Q: What does r2SCAN+rVV10 give for t-ZrO2 (space group P42/nmc) co-doped with 12.5% Y and 6.25% Ge on cation sites plus 3.12% compensating V_O per O site (0 GPa, Zr26Y4Ge2O62 quasirandom supercell, single configuration) (remark: this method missed its lab check)?
A: The direction-averaged clamped-strain static permittivity is 33.8, the lowest principal static dielectric constant at constant strain is 27.3, the intermediate principal value of the clamped static dielectric tensor is 34.6 and the largest eigenvalue of the static dielectric tensor at fixed strain is 39.6.

Task: estimate the PBEsol result for SrTiO3 (perovskite, 8 f.u.) with 1 Al-for-Ti and 1 Ta-for-Ti substitutions (lowest-energy config. found, stress = 0, SG Pm, pseudocubic a ≤ b ≤ c, single domain, 0 K, const. strain) (remark: the same calculation in r2SCAN+rVV10 missed its lab check; a very soft mode makes the permittivity uncertain along one axis; functionals disagree over twofold along one direction; the cell is polar, so this may be a frozen ferroelectric's response; omits the quantum motion that keeps real SrTiO3 non-polar).
Answer: ⟨εs⟩ 228, static dielectric tensor component εaa 96.9, static dielectric tensor component εbb 96.0 and static εr along c 490

Q: What does LDA give for Gd–Ge co-doped polar o-phase HfO2 (Pca2_1) with Gd on 12.5% and Ge on 6.25% of cation sites, compensated by vacancies on 3.12% of O sites (0 GPa, Hf26Gd4Ge2O62 quasirandom supercell, single configuration)?
A: The direction-averaged clamped-strain static permittivity is 23.5, the clamped static relative permittivity along a (long axis) is 21.7, the strain-clamped static dielectric constant εbb is 24.0 and the εcc(0) at fixed strain, c being the polar axis is 24.6.

Task: estimate the LDA result for anatase TiO2 with 2 Al for Ti and 1 O vacancy in 8 formula units (lowest arrangement found, (101) film at +2% biaxial strain, space group P-1, the ideal anatase cell's axes, single domain at 0 K and fixed strain) (remark: the same calculation in r2SCAN+rVV10 missed its lab check; for one orientation of the dopants).
Answer: ⟨εs⟩ 19.8, static out-of-plane permittivity 15.8, static dielectric tensor component εaa 16.2, static dielectric tensor component εbb 23.6 and static εr along c 19.4

Task: estimate the r2SCAN+rVV10 result for Y-substituted polar orthorhombic Hf0.5Zr0.5O2 with Y on 6.25% of cation sites and 1.56% of the O sites vacant to compensate it ((001) film, in-plane biaxial strain +2%, a single quasi-random Hf15Zr15Y2O63 configuration) (remark: not checked against measurements).
Answer: direction-averaged clamped-strain static permittivity 25.1, clamped out-of-plane dielectric constant of the film (static) 26.4, orientationally averaged ε∞ 4.81, clamped static relative permittivity along a (long axis) 21.1, strain-clamped static dielectric constant εbb 27.8 and εcc(0) at fixed strain, c being the polar axis 26.4

Task: estimate the LDA result for P21/c ZrO2 with 12.5% of the cations replaced by Sn (0 GPa, Zr28Sn4O64 quasirandom supercell, single configuration).
Answer: direction-averaged clamped-strain static permittivity 19.0, lowest principal static dielectric constant at constant strain 15.7, intermediate principal value of the clamped static dielectric tensor 19.7 and largest eigenvalue of the static dielectric tensor at fixed strain 21.6

Q: What does HSE06 give for polar orthorhombic (Pca21) ZrO2 with Ti on 3.12% of the cation sites (stress-free, one quasi-random Zr31TiO64 cell)?
A: The direction-averaged clamped-strain static permittivity is 25.9, the clamped static relative permittivity along a (long axis) is 21.6, the strain-clamped static dielectric constant εbb is 27.9 and the εcc(0) at fixed strain, c being the polar axis is 28.2.

Task: estimate the PBEsol result for polar orthorhombic (Pca21) ZrO2 with Te on 12.5% of the cation sites (0 GPa, Zr28Te4O64 quasirandom supercell, single configuration).
Answer: direction-averaged clamped-strain static permittivity 30.3, clamped static relative permittivity along a (long axis) 30.5, strain-clamped static dielectric constant εbb 32.4 and εcc(0) at fixed strain, c being the polar axis 28.1

Q: What does PBEsol give for nitrogen-doped polar orthorhombic ZrO2 (space group Pca2_1), N on 6.25% of anion sites, compensating V_O on 3.12% of O sites (Zr32O58N4 supercell, cell shape and volume relaxed to zero stress) (remark: the polar phase is strongly distorted; a more distorted form of the stress-free polar phase is lower)?
A: The direction-averaged clamped-strain static permittivity is 29.1, the clamped static relative permittivity along a (long axis) is 23.5, the strain-clamped static dielectric constant εbb is 31.8 and the εcc(0) at fixed strain, c being the polar axis is 32.1.

Task: estimate the r2SCAN+rVV10 result for P21/c ZrO2 with 6.25% of the cations replaced by Ti (epitaxially strained to the (001) plane of the polar phase at 0% biaxial strain, in its own lowest-energy orientation, single Zr30Ti2O64 SQS) (remark: not checked against measurements).
Answer: direction-averaged clamped-strain static permittivity 21.2, static κ normal to the film at fixed strain, long axis out-of-plane, 2-fold axis in-plane 17.2, orientationally averaged ε∞ 5.03, lowest principal static dielectric constant at constant strain 16.8, intermediate principal value of the clamped static dielectric tensor 23.1 and largest eigenvalue of the static dielectric tensor at fixed strain 23.9

Task: estimate the LDA result for Pca2₁ ZrO2 with 3.12% Ta on cation sites and 1.56% N on anion sites (0 GPa, Zr31TaO63N quasirandom supercell, single configuration).
Answer: direction-averaged clamped-strain static permittivity 24.9, clamped static relative permittivity along a (long axis) 21.5, strain-clamped static dielectric constant εbb 27.1 and εcc(0) at fixed strain, c being the polar axis 26.0

Task: estimate the LDA result for polar o-HfO2 co-doped on the cation sublattice with Y (12.5%) and Ta (12.5%) (0 GPa, Hf24Y4Ta4O64 quasirandom supercell, single configuration).
Answer: direction-averaged clamped-strain static permittivity 22.4, clamped static relative permittivity along a (long axis) 20.1, strain-clamped static dielectric constant εbb 24.9 and εcc(0) at fixed strain, c being the polar axis 22.2